We ran r2SCAN+rVV10 on atomic Mg on a single SnS2 sheet (1T polytype, isolated adatom) and found that its distance to the nearest S atom (at its lowest site) is 2.41 Å, its height above the clean surface's outermost atom (at its lowest site) is 0.51 Å, its Bader charge (at its lowest site) is 1.66 e and its magnitude of its Hirshfeld spin moment (at its lowest site) is 0.00 μB.
We ran r2SCAN+rVV10 on a single Ge adatom on one-layer WS2 and found that its distance to the nearest S atom (at its lowest site) is 2.32 Å, its height above the clean surface's outermost atom (at its lowest site) is 2.31 Å, its Bader charge (at its lowest site) is 0.24 e and its magnitude of its Hirshfeld spin moment (at its lowest site) is 1.36 μB.